Computed values

formula & symmetry & case & functional & remark & result \\
\hline
AgLiTaNbO$_6$ & #146 & under uniaxial strain of -2% in the [0001] direction & PBE & doubtful & orientationally averaged effective hole mass (harmonic average) 1.937 mₑ \\
ordered Hf$_{0.5}$Zr$_{0.5}$O$_2$ & #7 & at 4 gigapascals & r2SCAN & - & cell volume per atom 11.3 Å3/atom \\
α-KHF$_2$ & #140 & - & PBE & - & total (electronic + ionic) dielectric constant 6.5 \\
Y$_2$CoGa$_8$ & #123 & (110) in-plane biaxial strain of +2.4%, no out-of-plane cell relaxation & PBE & - & density of states within about 0.4 eV of the Fermi energy 0.347 states/eV per atom \\